Simulation summary

orthorhombic HfO₂ (Pca2₁), nitrogen dopant on an oxygen site (N_O), O site with 3 Hf ligands, mean bond length 2.10 Å, net spin moment 1 μB when the charge is +2 and 0 μB when it is +1, metastable geometry at charge +2 by DD-r²SCAN (remark: such values missed their lab check) → ΔE_rel at q = +2, initial geometry q = +1 1.41 eV, Huang–Rhys factor S for relaxation in charge state +2 from the geometry of charge state +1 40, ħΩ (charge +2, +2/+1 configuration coordinate) 31 meV, ΔE_rel at q = +1, initial geometry q = +2 1.48 eV, Huang–Rhys factor S for relaxation in charge state +1 from the geometry of charge state +2 40, ħΩ (charge +1, +2/+1 configuration coordinate) 32 meV
amorphous In-Ga oxide (In:Ga = 1:2), O atom (bonded to 1 In and 2 Ga; to 1 In and 3 Ga without the defect; 2.82 Å from the defect) at interstitial H (charge -1; as a hydroxyl; nearest metals Ga at 2.4 Å, Ga at 2.5 Å, Ga at 2.8 Å, In at 2.9 Å and In at 3.2 Å) by r2SCAN meta-GGA (remark: not checked against measurements; a learned potential made the glass; metals trap two of the electrons, and in HSE06 such forms are almost never as stable as charge +1; includes a lasting rearrangement of the glass; without the cell's charged background, about 0.2 eV higher per unit of positive charge; with the core hole its sign may differ) → O 1s BE shift (initial state only) vs. mean O BE of the defect-free film 0.14 eV, defect-induced initial-state shift in the O 1s binding energy of the same atom -0.11 eV